Simulation summary

Within LC-ωPBE-D3(BJ)/SMD//B3LYP-D4, the aqueous cleavage of the P-O bond of PO(OH)2-OSi(OH)3 (a cluster model of phosphosilicate glass) by HF with H3O⁺ (1 M pre-complexed etchant, +3 explicit H2O, associative route, alternative to the lowest route found) (remark: this method missed its lab check) is found to have a Gibbs energy barrier at 25 °C (largest rise from the reactants or any minimum reached first) of 102.9 kJ/mol.